bare AlN(10-10), surface N atom (bonded to 4 Al; 0.1 Å below the adsorbate-free surface's top heavy atom; one of 2 alike) beside reacted WF6 (split into F4W (on Al and N) and 2 × F (on Al)), coverage 1.08 per nm²; r²SCAN+rVV10 (remark: other products may be lower); shortest N–Al bond length 1.85 Å; longest N–Al bond length 1.91 Å